DFT results

Pd4La3Ca3 in C2, Li on the Pd site (LiPd) (site 1 of 3), 1 out of 12
functional: r²SCAN+SOC
electronic DOS in a window of about ±0.4 eV centered on the Fermi energy: 0.761 states/eV per atom

Sc4S in R-3m
functional: r²SCAN-L
remark: doubtful: it includes the strain energy of another functional's geometry
E_f: -0.75 eV atom⁻¹